- In2Ga5P7 in R3m: DFT-PBEsol hole effective mass (harmonic mean over directions) 0.267 m₀
- Ac2HfN2S2 in I4/mmm, +3% [001] uniaxial strain, lateral dimensions fixed: DFT-PBEsol hole effective mass (harmonic mean over directions) 0.345 m₀, E(ε) − E(0) 8.352 meV atom⁻¹, uniaxial stress σ (positive in tension) 4.272 GPa
- KNaLiCu3P2 in R3m: vdW-DF-cx hole effective mass (harmonic mean over directions) 0.191 m₀
- ordered Cs0.5K1.5S in P-4m2, at the lattice parameters of CsRb3S2: DFT-PBEsol hole effective mass (harmonic mean over directions) 2.400 m₀, shear modulus (VRH average) 5.78 GPa, E_VRH 14.93 GPa, elastic stiffness constant C11 20.44 GPa, elastic stiffness constant C12 10.72 GPa
- SnTiO3 in I4/m: DFT-r2SCAN hole effective mass (harmonic mean over directions) 0.782 m₀
- Rb2K2HgP2 in R-3m: BEEF-vdW hole effective mass (harmonic mean over directions) 2.013 m₀, shear modulus (VRH average) 7.66 GPa, E_VRH 19.59 GPa, elastic stiffness constant C11 26.15 GPa, elastic stiffness constant C12 9.82 GPa
- Rb2Pt3S4 in Fmmm: DFT-PBEsol hole effective mass (harmonic mean over directions) 0.999 m₀
- Ag3AlGa2S6 in P31c, +0.8% uniaxial strain along [11-20]: DFT-PBEsol (remark: doubtful) hole effective mass (harmonic mean over directions) 0.578 m₀
- C14H9I in Pnma, at 6 GPa: vdW-DF2 hole effective mass (harmonic mean over directions) 1.613 m₀
- Lu2Cu2SrPbTe6 in Amm2: MS-PBEl hole effective mass (harmonic mean over directions) 0.683 m₀
- Hf3Si5C8 in P3m1: SCAN (remark: doubtful: the smearing may have much effect on the result) hole effective mass (harmonic mean over directions) 1.430 m₀
- SrZrTeO6 in P312: DFT-r2SCAN hole effective mass (harmonic mean over directions) 5.276 m₀, shear modulus (VRH average) 44.62 GPa, E_VRH 115.9 GPa, elastic stiffness constant C11 220.7 GPa, elastic stiffness constant C12 113.6 GPa
- KSb in P21/c: revTPSS hole effective mass (harmonic mean over directions) 1.505 m₀
- TiPdPb in F-43m: DFT (LDA) hole effective mass (harmonic mean over directions) 0.836 m₀, shear modulus (VRH average) 44.29 GPa, E_VRH 119.6 GPa, elastic stiffness constant C11 180.7 GPa, elastic stiffness constant C12 109.0 GPa
- pyrochlore lanthanum stannate, uniaxially strained by -3% along [001]: DFT-r2SCAN hole effective mass (harmonic mean over directions) 0.967 m₀, E(ε) − E(0) 8.159 meV atom⁻¹, uniaxial stress σ (positive in tension) -6.138 GPa
- Cs2InSb in P21/m, uniaxially strained by +0.5% along [010]: DFT-PBEsol (remark: doubtful: the gap is so narrow that the bands may be inverted) hole effective mass (harmonic mean over directions) 0.890 m₀
- CdMgSeTe in Pmn21: LMBJ hole effective mass (harmonic mean over directions) 0.593 m₀
- Cd3Zn5S6Te2 in P3m1: DFT-r2SCAN hole effective mass (harmonic mean over directions) 0.332 m₀, shear modulus (VRH average) 23.56 GPa, E_VRH 62.67 GPa, elastic stiffness constant C11 93.64 GPa, elastic stiffness constant C12 46.49 GPa
- CaAl2S4 in I422, +1.6% uniaxial strain along [100], other dimensions held: TASK (remark: doubtful) hole effective mass (harmonic mean over directions) 1.180 m₀
- B6As5Sb in Pm, -2% biaxial strain parallel to (100): DFT-r2SCAN hole effective mass (harmonic mean over directions) 0.227 m₀, E(ε) − E(0) 12.96 meV atom⁻¹, average in-plane stress (tensile positive) -7.371 GPa
- BaBiCuSe3 in Cmcm, at the lattice parameters of BaBiCuTe3: HLE16 hole effective mass (harmonic mean over directions) 2.747 m₀
- Pb3Sn2HgS6 in C2/m: DFT-r2SCAN hole effective mass (harmonic mean over directions) 0.163 m₀
- WCl6 (tungsten hexachloride) in R-3, under +2.25% shear between [1-100] and [11-20]: DFT (LDA) (remark: doubtful) hole effective mass (harmonic mean over directions) 4.027 m₀
- InAl2As3 in Cm, Cm site ordering: DFT-r2SCAN hole effective mass (harmonic mean over directions) 0.213 m₀, median photon energy hν for optical transitions 4.515 eV, relative energy E_rel (reference: Cc ordering) 10.35 meV atom⁻¹